Compound & Symmetry & System & Theory & Result \\
\hline
K$_{2}$SSr$_{2}$Te$_{2}$ & Immm & - & PET-MAD-S 1.6 (machine-learned potential) & Debye characteristic temperature from elastic data 183.9 K \\
BrI$_{5}$Ti$_{2}$ & Amm2 & - & r²SCAN+D3(BJ) & volume 35 Å³/atom \\
diyttrium triselenide & C2/m & neutral Y monovacancy (VY) (site 2 of 3), 30-atom cell & TM & theoretical largest gap near E$_{F}$ 1.537 eV; theoretical HOMO-LUMO energy gap ΔE$_{HL}$ 0.000 eV \\
ZrSn3S7Te & P3m1 & - & LDA & average DOS within approximately ±0.4 eV of the Fermi level 0.188 states/eV per atom \\